First-principles data

- baddeleyite-type HfO2, H–In defect pair (H_{i}–In_{Hf}), charge -1, spin 1/2, about C1 symmetry, nucleus: Hf with 7 O at 2.05 to 2.23 Å, 3.35 Å from the atom with the most spin: PBEsol on HSE06 geometries (remark: hardly checked against measurements for such a metal; this charge is never the stable one; the orbital term is left out, and may be large; the isotropic part lacks core polarization) ¹⁷⁷Hf Fermi contact hyperfine interaction 15.9 MHz, ¹⁷⁷Hf anisotropic hyperfine parameter b (A∥ = a + 2b) -1.12 MHz